Relaxed structures from a DFT study of Au on Si's site next to Sb on Si's site in Si (Fd-3m)

They can include metastable forms and reference structures, such as a clean host or a free molecule. Learned potentials proposed many of the starting structures, and made any amorphous part.

A periodic cell (AuSbSi254, charge -1, net moment 1 μB), relaxed in HSE06:
256
Lattice="-10.8781 10.8781 10.8781 10.8781 -10.8781 10.8781 10.8781 10.8781 -10.8781" pbc="T T T"
Si 14.954 6.797 -6.789
Si 12.184 9.368 -6.786
Si 6.799 9.515 -6.798
Si 9.511 12.22 -6.78
Si 10.896 10.828 -5.464
Si 10.873 5.433 -5.434
Si 13.566 8.111 -5.413
Si 8.156 8.151 -5.437
Si 5.44 10.88 -5.44
Si 8.153 13.592 -5.432
Si 4.079 4.078 -4.078
Si 14.956 4.076 -4.077
Si 6.795 6.797 -4.079
Si 9.513 9.521 -4.08
Si 6.793 12.237 -4.071
Si 4.078 14.957 -4.077
Si 12.243 6.758 -4.045
Si 8.16 5.438 -2.72
Si 13.595 5.41 -2.694
Si 5.439 8.162 -2.721
Si 10.877 8.153 -2.726
Si 2.721 10.879 -2.72
Si 8.154 10.873 -2.716
Si 5.437 13.598 -2.715
Si 2.723 16.316 -2.715
Si 9.521 1.358 -1.359
Si 14.955 1.357 -1.359
Si 6.804 4.079 -1.358
Si 17.668 4.084 -1.364
Si 4.081 6.805 -1.362
Si 9.52 6.8 -1.361
Si 1.362 9.52 -1.359
Si 6.796 9.521 -1.356
Si 4.078 12.238 -1.357
Si 1.36 14.954 -1.36
Si 1.367 20.375 -1.362
Si 12.238 4.06 -1.342
Si 4.069 17.681 -1.348
Si 2.784 2.84 -0.108
Si 5.428 -0.013 0.038
Si 10.877 -0.002 0.003
Si 8.164 2.717 0.002
Si 13.597 2.708 0.012
Si 19.021 2.724 -0.002
Si 10.88 5.439 0
Si 5.454 5.456 -0.002
Si 2.721 8.161 0
Si 8.165 8.165 -0.002
Si 0.011 10.878 0.012
Si 5.437 10.878 0.003
Si 2.721 13.598 0.003
Si 0.001 16.311 0.002
Si 4.117 -1.399 1.411
Si 9.516 -1.36 1.362
Si 14.956 -1.36 1.363
Sb 1.365 1.354 1.371
Si 6.804 1.368 1.365
Si 12.236 1.354 1.366
Si 17.669 1.36 1.361
Si 4.111 4.102 1.369
Si 9.523 4.084 1.36
Si 14.956 4.082 1.359
Si 1.359 6.806 1.361
Si 6.813 6.811 1.361
Si 12.241 6.802 1.356
Si 4.079 9.519 1.363
Si 9.526 9.524 1.355
Si 1.364 12.239 1.366
Si 6.803 12.238 1.356
Si 4.079 14.959 1.361
Si 1.351 17.671 1.365
Si 8.158 -0.001 2.723
Si 13.598 0.001 2.721
Si 19.032 0 2.716
Si 10.878 2.719 2.721
Si 16.314 2.724 2.721
Si 5.506 2.774 2.735
Si 2.719 5.443 2.716
Si 13.597 5.442 2.719
Si 8.194 5.472 2.722
Si -0.005 8.161 2.721
Si 5.441 8.159 2.72
Si 10.893 8.173 2.717
Si 2.718 10.877 2.721
Si 8.161 10.878 2.717
Si -0.001 13.597 2.721
Si 5.441 13.597 2.716
Si 2.72 16.317 2.723
Si -0.055 18.969 2.735
Si -0.12 2.839 2.783
Au 2.845 -0.126 2.979
Si 6.8 -1.357 4.088
Si 12.235 -1.356 4.072
Si 4.229 1.413 4.092
Si 9.517 1.362 4.081
Si 14.957 1.361 4.08
Si -4.082 4.08 4.083
Si 1.377 4.086 4.098
Si 6.846 4.126 4.079
Si 12.239 4.079 4.077
Si -1.362 6.8 4.083
Si 4.082 6.798 4.081
Si 9.543 6.821 4.08
Si -4.082 9.519 4.082
Si 1.358 9.518 4.08
Si 6.801 9.519 4.077
Si -1.36 12.236 4.077
Si 4.075 12.24 4.072
Si 1.357 14.958 4.08
Si -1.407 17.629 4.079
Si 8.162 -2.718 5.437
Si 13.599 -2.707 5.425
Si 10.878 0.001 5.437
Si 2.769 2.7 5.413
Si 8.164 2.724 5.444
Si 13.598 2.72 5.439
Si -5.441 5.441 5.444
Si 0.005 5.444 5.446
Si 5.445 5.441 5.441
Si 10.884 5.439 5.438
Si -2.722 8.159 5.444
Si 2.717 8.157 5.438
Si 8.163 8.161 5.439
Si -5.441 10.876 5.444
Si -0.001 10.877 5.439
Si 5.426 10.876 5.425
Si -2.721 13.592 5.438
Si 2.718 13.597 5.437
Si 8.157 13.595 5.435
Si 5.437 16.313 5.437
Si 5.486 0.031 5.465
Si 9.515 -6.796 6.794
Si 6.796 -4.077 6.794
Si 12.237 -4.058 6.777
Si 4.073 -1.355 6.762
Si 9.521 -1.359 6.801
Si 14.958 -1.357 6.796
Si 1.377 1.342 6.754
Si 6.839 1.354 6.833
Si 12.238 1.359 6.798
Si -1.356 4.075 6.798
Si 4.076 4.084 6.798
Si 9.524 4.08 6.799
Si -4.083 6.801 6.807
Si 1.36 6.804 6.807
Si 6.8 6.802 6.8
Si 12.242 6.792 6.797
Si -6.799 9.518 6.808
Si -1.36 9.519 6.801
Si 4.076 9.517 6.796
Si 9.519 9.518 6.801
Si -4.073 12.233 6.797
Si 1.36 12.237 6.798
Si 6.777 12.238 6.777
Si -1.361 14.951 6.799
Si 13.598 -5.404 8.127
Si 5.427 -2.709 8.139
Si 2.724 -0.005 8.14
Si 0.017 2.702 8.13
Si 8.123 10.877 8.127
Si 8.154 -5.436 8.155
Si 10.88 -2.715 8.156
Si 8.187 0.002 8.184
Si 5.444 2.72 8.152
Si 10.882 2.718 8.16
Si -2.718 5.436 8.159
Si 2.724 5.443 8.162
Si 8.159 5.437 8.158
Si 10.881 8.148 8.155
Si -5.442 8.16 8.174
Si -0.001 8.16 8.163
Si 5.435 8.158 8.158
Si -8.162 10.881 8.166
Si -2.719 10.874 8.163
Si 2.718 10.876 8.158
Si -5.429 13.595 8.155
Si 0 13.593 8.16
Si 5.434 13.595 8.156
Si 12.228 -6.744 9.471
Si 4.078 -4.076 9.509
Si 9.513 -4.071 9.514
Si 1.361 -1.359 9.505
Si 6.795 -1.359 9.509
Si -1.353 1.36 9.504
Si 4.078 1.358 9.505
Si 9.537 1.359 9.536
Si -4.081 4.081 9.521
Si 1.359 4.072 9.504
Si 6.796 4.077 9.517
Si -1.362 6.8 9.521
Si 4.076 6.801 9.522
Si 9.518 6.793 9.521
Si -4.084 9.528 9.53
Si 1.359 9.519 9.521
Si 6.792 9.515 9.516
Si -6.778 12.23 9.516
Si 9.464 12.247 9.471
Si 10.758 10.813 10.77
Si 5.432 -5.432 10.875
Si 10.873 -5.424 10.876
Si 2.718 -2.717 10.87
Si 8.15 -2.713 10.875
Si 0.004 0.001 10.868
Si 5.436 0.001 10.87
Si -2.713 2.717 10.87
Si 2.718 2.715 10.868
Si 8.158 2.716 10.878
Si -5.437 5.443 10.883
Si 0.002 5.432 10.87
Si 5.432 5.432 10.876
Si 8.141 8.143 10.877
Si -8.146 8.169 10.916
Si -2.724 8.156 10.883
Si 2.719 8.16 10.881
Si 5.436 10.876 10.878
Si 9.462 -6.743 12.228
Si 6.774 -4.055 12.236
Si 4.071 -1.352 12.232
Si 9.515 -1.359 12.237
Si 1.362 1.357 12.231
Si 6.795 1.356 12.234
Si -1.348 4.066 12.235
Si 4.073 4.071 12.234
Si 9.513 4.074 12.239
Si -4.057 6.776 12.25
Si 1.358 6.794 12.234
Si 6.786 6.784 12.239
Si 9.496 9.486 12.247
Si 8.121 -5.402 13.6
Si 5.423 -2.704 13.598
Si 2.717 0.002 13.595
Si 8.155 0 13.598
Si 0.008 2.711 13.595
Si 5.424 2.704 13.595
Si -2.7 5.419 13.597
Si 2.719 5.436 13.595
Si 8.125 5.403 13.6
Si -5.41 8.129 13.606
Si -0.001 8.155 13.594
Si 5.438 8.156 13.598
Si 4.078 -4.077 14.96
Si 1.367 -1.354 14.959
Si -1.358 1.358 14.957
Si 4.073 1.352 14.959
Si -4.078 4.077 14.957
Si 1.361 4.076 14.957
Si 6.776 4.054 14.958
Si -1.358 6.796 14.957
Si 4.078 6.796 14.956
Si 2.721 -2.718 16.322
Si 0 -0.001 16.318
Si 2.72 2.718 16.318
Si 0.002 5.44 16.313
Si 5.436 5.434 16.317
Si 1.359 1.359 17.678
Si -0.004 2.722 19.03

A periodic cell (AuSbSi254, charge +1, net moment 1 μB), relaxed in DD-r2SCAN (8.5% exact exchange):
256
Lattice="-10.8755 10.8755 10.8755 10.8755 -10.8755 10.8755 10.8755 10.8755 -10.8755" pbc="T T T"
Si 12.217 9.366 -6.763
Si 9.485 12.231 -6.785
Si 13.61 8.1 -5.406
Si 8.151 8.154 -5.443
Si 8.136 13.599 -5.423
Si 4.076 4.077 -4.075
Si 6.794 6.795 -4.077
Si 12.232 6.761 -4.053
Si 9.525 9.51 -4.099
Si 6.785 12.235 -4.071
Si 4.076 14.963 -4.065
Si 5.447 2.718 -2.719
Si 8.159 5.439 -2.721
Si 13.596 5.416 -2.703
Si 5.439 8.162 -2.722
Si 10.88 8.156 -2.727
Si 2.72 10.877 -2.719
Si 8.165 10.878 -2.732
Si 5.431 13.596 -2.711
Si 2.714 16.325 -2.699
Si 9.521 1.359 -1.358
Si 6.802 4.08 -1.357
Si 17.655 4.086 -1.366
Si 4.079 6.806 -1.362
Si 9.517 6.799 -1.363
Si 14.948 6.799 -1.362
Si 1.362 9.52 -1.357
Si 6.805 9.517 -1.368
Si 4.076 12.233 -1.356
Si 1.359 14.949 -1.357
Si 6.796 14.952 -1.358
Si 1.366 20.382 -1.359
Si 12.233 4.067 -1.349
Si 2.787 2.86 -0.122
Si 10.879 0 0.002
Si 8.171 2.725 -0.003
Si 13.594 2.714 0.006
Si 19.003 2.728 -0.003
Si 10.88 5.442 -0.003
Si 16.302 5.445 0.001
Si 5.455 5.459 -0.005
Si 2.722 8.163 0
Si 8.165 8.165 -0.005
Si 0.003 10.874 0.006
Si 5.443 10.876 -0.005
Si 2.717 13.59 0.002
Si 5.439 16.31 0.01
Si 5.421 0.011 0.056
Sb 1.27 1.443 1.337
Si 4.177 -1.449 1.448
Si 9.525 -1.362 1.36
Si 6.825 1.366 1.365
Si 12.235 1.359 1.362
Si 17.654 1.364 1.358
Si 4.099 4.112 1.365
Si 9.524 4.084 1.36
Si 14.948 4.083 1.36
Si 1.353 6.813 1.358
Si 6.81 6.811 1.359
Si 12.236 6.801 1.359
Si 4.082 9.518 1.359
Si 9.521 9.52 1.358
Si 1.358 12.233 1.362
Si 6.802 12.232 1.356
Si 4.079 14.945 1.361
Si 1.352 17.648 1.367
Si 8.172 -0.004 2.725
Si 13.594 0.003 2.717
Si 19.012 0.003 2.714
Si 5.481 2.749 2.705
Si 10.88 2.722 2.719
Si 16.304 2.726 2.723
Si 13.592 5.442 2.721
Si 2.714 5.454 2.714
Si 8.175 5.454 2.714
Si -0.008 8.164 2.723
Si 5.441 8.16 2.718
Si 10.881 8.163 2.717
Si 2.714 10.874 2.717
Si 8.159 10.874 2.717
Si -0.005 13.589 2.719
Si 5.44 13.587 2.716
Si 2.721 16.298 2.725
Si -0.034 18.989 2.707
Au 2.785 -0.071 2.839
Si -0.178 2.894 2.801
Si 6.837 -1.374 4.094
Si 12.235 -1.354 4.07
Si 17.664 -1.362 4.078
Si 4.232 1.367 4.107
Si 9.526 1.363 4.08
Si 14.95 1.364 4.082
Si 1.362 4.105 4.09
Si 6.825 4.104 4.083
Si 12.237 4.081 4.08
Si 17.661 4.086 4.082
Si -1.369 6.806 4.082
Si 4.079 6.804 4.078
Si 9.527 6.807 4.081
Si 1.354 9.518 4.082
Si 6.799 9.517 4.078
Si -1.363 12.231 4.079
Si 4.071 12.233 4.07
Si 9.519 12.23 4.078
Si 1.354 14.944 4.08
Si 6.804 14.941 4.077
Si -1.388 17.644 4.083
Si 4.091 17.635 4.093
Si 8.182 -2.733 5.45
Si 13.596 -2.706 5.424
Si 0.027 -0.005 5.398
Si 10.881 0.001 5.438
Si 16.309 0.002 5.438
Si 2.722 2.682 5.392
Si 8.165 2.719 5.438
Si 13.593 2.726 5.445
Si -5.446 5.445 5.447
Si 5.439 5.44 5.431
Si 10.878 5.438 5.438
Si -2.727 8.163 5.447
Si 2.715 8.159 5.437
Si 8.158 8.156 5.438
Si -5.441 10.876 5.443
Si -0.008 10.876 5.444
Si 5.423 10.872 5.423
Si 10.874 10.872 5.439
Si -2.72 13.591 5.438
Si 2.716 13.588 5.437
Si 8.157 13.586 5.435
Si -5.439 16.31 5.438
Si -0.003 16.305 5.438
Si 5.449 16.289 5.449
Si 5.495 -0.019 5.471
Si -0.006 5.455 5.452
Si 6.799 -4.082 6.797
Si 12.233 -4.055 6.775
Si 4.082 -1.365 6.794
Si 9.527 -1.357 6.802
Si 14.952 -1.357 6.795
Si 1.37 1.346 6.779
Si 6.833 1.361 6.823
Si 12.237 1.36 6.798
Si -1.361 4.078 6.798
Si 4.083 4.063 6.773
Si 9.521 4.08 6.799
Si -4.084 6.801 6.808
Si 1.358 6.806 6.804
Si 6.797 6.798 6.798
Si 12.236 6.795 6.799
Si -6.8 9.518 6.804
Si -1.369 9.516 6.809
Si 4.074 9.516 6.795
Si 9.515 9.516 6.801
Si -4.077 12.232 6.799
Si 1.358 12.232 6.798
Si 6.771 12.236 6.774
Si -1.362 14.948 6.798
Si 4.074 14.942 6.801
Si 13.597 -5.399 8.123
Si 0.005 2.712 8.141
Si 5.437 2.712 8.149
Si 2.715 5.425 8.141
Si 8.114 10.871 8.122
Si 8.155 -5.438 8.158
Si 5.439 -2.722 8.156
Si 10.881 -2.713 8.157
Si 2.723 -0.006 8.151
Si 8.177 -0.004 8.173
Si 10.877 2.717 8.157
Si -2.722 5.439 8.161
Si 8.154 5.434 8.154
Si 10.874 8.146 8.157
Si -5.446 8.164 8.174
Si -0.003 8.161 8.164
Si 5.43 8.153 8.152
Si -2.729 10.879 8.174
Si 2.716 10.873 8.156
Si 0.001 13.592 8.156
Si 5.43 13.588 8.156
Si 12.213 -6.732 9.461
Si 9.507 -4.063 9.51
Si 1.358 -1.359 9.511
Si 6.794 -1.356 9.514
Si -1.355 1.357 9.506
Si 4.076 1.359 9.511
Si 9.527 1.36 9.527
Si 1.36 4.071 9.506
Si 6.794 4.075 9.512
Si -6.797 6.813 9.546
Si -1.359 6.796 9.517
Si 4.076 6.786 9.506
Si 9.513 6.792 9.519
Si -4.091 9.515 9.542
Si 1.36 9.516 9.519
Si 6.786 9.513 9.513
Si -6.788 12.226 9.516
Si 4.073 12.231 9.517
Si 9.447 12.256 9.46
Si 10.728 10.805 10.751
Si 10.864 -5.411 10.872
Si 2.716 -2.716 10.872
Si 8.148 -2.71 10.876
Si 0.002 0.001 10.87
Si 5.434 0.002 10.873
Si -2.715 2.715 10.871
Si 2.716 2.715 10.87
Si 8.152 2.713 10.873
Si 0.002 5.432 10.871
Si 5.428 5.427 10.87
Si 10.869 5.425 10.873
Si 2.717 8.149 10.87
Si 8.132 8.137 10.87
Si -8.168 8.179 10.937
Si -2.716 8.154 10.885
Si 5.429 10.871 10.875
Si 9.427 -6.711 12.213
Si 6.759 -4.042 12.231
Si 9.51 -1.356 12.236
Si 4.065 -1.347 12.232
Si 1.36 1.357 12.231
Si 6.792 1.357 12.234
Si -1.343 4.06 12.23
Si 4.072 4.071 12.233
Si 9.509 4.07 12.235
Si -4.035 6.753 12.236
Si 1.361 6.791 12.231
Si 6.78 6.783 12.235
Si 4.074 9.51 12.233
Si 9.479 9.494 12.241
Si 8.099 -5.382 13.601
Si 5.414 -2.697 13.598
Si 2.713 0.004 13.595
Si 8.151 0.001 13.596
Si 0.008 2.709 13.596
Si 5.43 2.712 13.593
Si -2.69 5.408 13.601
Si 2.719 5.433 13.593
Si 8.138 5.418 13.59
Si -5.364 8.084 13.638
Si 0.006 8.152 13.592
Si 5.432 8.152 13.593
Si 4.073 -4.073 14.957
Si 1.361 -1.358 14.956
Si 6.791 -1.356 14.957
Si 4.075 1.356 14.956
Si 1.363 4.074 14.953
Si 6.786 4.066 14.957
Si -1.347 6.788 14.952
Si 4.075 6.793 14.954
Si 2.716 -2.717 16.319
Si 2.721 2.718 16.315
Si 0.007 5.435 16.311
Si 1.356 1.361 17.671
Si -1.365 4.082 17.665
Si 2.713 0.005 19.035
Si -0.007 2.724 19.02

A periodic cell (AuSbSi254), relaxed in DD-r2SCAN (8.5% exact exchange):
256
Lattice="-10.8755 10.8755 10.8755 10.8755 -10.8755 10.8755 10.8755 10.8755 -10.8755" pbc="T T T"
Si 12.174 9.318 -6.847
Si 9.49 12.227 -6.782
Si 8.146 8.147 -5.44
Si 13.574 8.105 -5.434
Si 8.139 13.596 -5.426
Si 4.075 4.074 -4.067
Si 6.79 6.794 -4.075
Si 12.235 6.761 -4.059
Si 9.528 9.513 -4.108
Si 6.786 12.236 -4.07
Si 4.075 14.965 -4.062
Si 5.443 2.715 -2.707
Si 8.158 5.438 -2.72
Si 13.592 5.416 -2.704
Si 5.438 8.164 -2.722
Si 10.878 8.154 -2.733
Si 2.72 10.878 -2.718
Si 8.166 10.873 -2.737
Si 5.433 13.597 -2.71
Si 2.718 16.326 -2.694
Si 9.523 1.359 -1.357
Si 14.949 1.357 -1.356
Si 6.803 4.082 -1.354
Si 17.658 4.087 -1.364
Si 4.08 6.81 -1.361
Si 9.519 6.802 -1.365
Si 1.362 9.52 -1.356
Si 6.806 9.52 -1.368
Si 4.077 12.234 -1.355
Si 1.359 14.946 -1.357
Si 4.09 1.35 -1.34
Si 12.235 4.066 -1.349
Si 1.369 20.379 -1.34
Si 2.784 2.843 -0.087
Si 10.879 0 0.005
Si 16.305 -0.003 0.002
Si 8.175 2.726 -0.002
Si 13.594 2.714 0.008
Si 19.005 2.729 0.001
Si 10.882 5.444 -0.004
Si 5.458 5.467 -0.005
Si 2.721 8.165 0.002
Si 8.168 8.168 -0.006
Si 0.004 10.876 0.008
Si 5.444 10.876 -0.004
Si 2.718 13.59 0.005
Si 5.411 0.003 0.085
Si 9.523 -1.361 1.363
Sb 1.307 1.411 1.405
Si 6.826 1.378 1.368
Si 12.236 1.359 1.365
Si 17.655 1.364 1.362
Si 4.112 4.122 1.368
Si 9.529 4.09 1.361
Si 14.949 4.087 1.358
Si 1.354 6.814 1.362
Si 6.816 6.818 1.36
Si 12.24 6.806 1.355
Si 4.083 9.52 1.361
Si 9.526 9.525 1.354
Si 1.359 12.234 1.365
Si 6.806 12.233 1.354
Si 4.079 14.947 1.363
Si 1.34 17.643 1.368
Si 4.141 -1.423 1.494
Si 8.17 0 2.725
Si 13.594 0.002 2.72
Si 19.014 0.002 2.715
Si 10.881 2.725 2.721
Si 16.304 2.729 2.722
Si 5.54 2.814 2.713
Si 13.593 5.447 2.72
Si 2.717 5.456 2.715
Si 8.203 5.483 2.717
Si -0.011 8.165 2.722
Si 5.444 8.163 2.72
Si 10.894 8.176 2.717
Si 2.716 10.875 2.72
Si 8.163 10.876 2.717
Si -0.007 13.588 2.721
Si 5.444 13.588 2.716
Si 2.719 16.299 2.725
Si -0.096 18.929 2.713
Si -0.172 2.89 2.802
Au 2.811 -0.093 2.964
Si 4.276 1.42 4.029
Si 6.828 -1.366 4.095
Si 12.235 -1.357 4.072
Si 17.664 -1.363 4.079
Si 9.525 1.365 4.081
Si 14.95 1.366 4.082
Si 1.367 4.104 4.094
Si 6.864 4.145 4.085
Si 12.239 4.085 4.081
Si -1.369 6.807 4.085
Si 4.082 6.806 4.08
Si 9.547 6.827 4.083
Si -4.087 9.52 4.084
Si 1.352 9.519 4.082
Si 6.803 9.52 4.08
Si -1.367 12.231 4.081
Si 4.075 12.234 4.072
Si 1.353 14.945 4.081
Si 6.805 14.942 4.079
Si -1.427 17.605 4.085
Si 4.085 17.641 4.095
Si 8.177 -2.727 5.445
Si 13.595 -2.71 5.428
Si 0.036 -0.038 5.369
Si 5.489 0.02 5.442
Si 10.88 0.001 5.437
Si 16.309 0.004 5.437
Si 2.757 2.682 5.369
Si 8.17 2.728 5.441
Si 13.594 2.728 5.446
Si 5.446 5.448 5.435
Si 10.884 5.444 5.442
Si -0.002 5.455 5.45
Si 2.714 8.16 5.437
Si 8.164 8.162 5.442
Si -5.444 10.875 5.449
Si -0.01 10.875 5.446
Si 5.428 10.874 5.428
Si -2.726 13.586 5.442
Si 2.717 13.589 5.437
Si 8.16 13.587 5.439
Si -5.444 16.305 5.442
Si -0.009 16.3 5.441
Si 5.445 16.292 5.445
Si -5.445 5.447 5.45
Si -2.729 8.163 5.45
Si 4.071 -1.353 6.749
Si 1.381 1.337 6.737
Si 9.513 -6.795 6.798
Si 6.798 -4.079 6.793
Si 12.234 -4.06 6.782
Si 9.526 -1.357 6.802
Si 14.952 -1.356 6.795
Si 6.833 1.359 6.817
Si 12.237 1.36 6.797
Si -1.359 4.078 6.795
Si 4.081 4.066 6.768
Si 9.525 4.082 6.8
Si -4.086 6.804 6.815
Si 1.358 6.808 6.805
Si 6.8 6.804 6.8
Si 12.239 6.798 6.807
Si -6.8 9.518 6.815
Si -1.371 9.519 6.813
Si 4.074 9.517 6.795
Si 9.52 9.519 6.809
Si -4.08 12.23 6.807
Si 1.358 12.232 6.797
Si 6.778 12.235 6.782
Si -1.364 14.944 6.8
Si 4.075 14.943 6.802
Si 13.595 -5.405 8.135
Si 5.426 -2.708 8.129
Si 2.724 -0.005 8.13
Si 0.018 2.701 8.117
Si 5.44 2.716 8.143
Si 2.721 5.428 8.139
Si 8.124 10.874 8.135
Si 10.872 -8.153 8.158
Si 8.153 -5.435 8.157
Si 10.88 -2.713 8.158
Si 8.178 0.001 8.171
Si 10.879 2.717 8.158
Si -2.719 5.438 8.16
Si 8.156 5.436 8.156
Si -5.447 8.165 8.187
Si -0.003 8.161 8.165
Si 5.43 8.156 8.154
Si 10.879 8.151 8.168
Si -8.161 10.88 8.176
Si -2.733 10.875 8.182
Si 2.716 10.874 8.157
Si 0.002 13.59 8.158
Si 5.431 13.589 8.158
Si 12.22 -6.743 9.482
Si 4.074 -4.07 9.501
Si 9.507 -4.064 9.511
Si 1.361 -1.357 9.498
Si 6.788 -1.356 9.501
Si -1.349 1.358 9.494
Si 4.075 1.357 9.498
Si 9.527 1.359 9.527
Si -4.079 4.079 9.519
Si 1.36 4.067 9.494
Si 6.792 4.075 9.511
Si -1.36 6.797 9.519
Si 4.074 6.788 9.507
Si 9.512 6.79 9.521
Si 1.36 9.517 9.52
Si 6.783 9.514 9.515
Si 9.461 12.249 9.482
Si -6.805 6.817 9.559
Si -4.099 9.523 9.559
Si 10.75 10.81 10.789
Si 5.426 -5.424 10.87
Si 10.865 -5.412 10.877
Si 2.717 -2.712 10.864
Si 8.143 -2.708 10.87
Si 0.005 0.003 10.862
Si 5.431 0.001 10.864
Si -2.709 2.714 10.865
Si 2.716 2.713 10.862
Si 8.15 2.712 10.872
Si -5.436 5.436 10.888
Si 0.004 5.427 10.865
Si 5.425 5.426 10.87
Si 10.868 5.419 10.874
Si 2.718 8.15 10.872
Si 8.127 8.136 10.87
Si -2.718 8.154 10.888
Si -8.16 8.182 10.96
Si 9.431 -6.712 12.219
Si 6.759 -4.041 12.231
Si 9.507 -1.355 12.234
Si 4.065 -1.346 12.228
Si 1.361 1.357 12.227
Si 6.788 1.354 12.231
Si -1.342 4.06 12.23
Si 4.069 4.067 12.23
Si 9.504 4.065 12.236
Si -4.04 6.758 12.243
Si 1.361 6.788 12.229
Si 6.776 6.778 12.236
Si 4.074 9.511 12.236
Si 9.472 9.482 12.243
Si 8.1 -5.381 13.601
Si 5.413 -2.695 13.598
Si 2.713 0.005 13.594
Si 8.147 0 13.596
Si 0.01 2.709 13.594
Si 5.418 2.7 13.592
Si -2.691 5.409 13.599
Si 2.718 5.431 13.593
Si 8.111 5.391 13.593
Si -5.372 8.09 13.637
Si 0.006 8.15 13.591
Si 5.431 8.15 13.596
Si 6.786 -6.788 14.96
Si 4.074 -4.071 14.96
Si 1.368 -1.351 14.96
Si -1.354 1.356 14.956
Si 4.069 1.35 14.96
Si 6.767 4.047 14.958
Si 1.363 4.072 14.956
Si -1.348 6.789 14.954
Si 4.074 6.79 14.955
Si 2.719 -2.714 16.325
Si 0.003 -0.001 16.321
Si 2.719 2.716 16.321
Si 0.007 5.434 16.315
Si 1.358 1.36 17.682
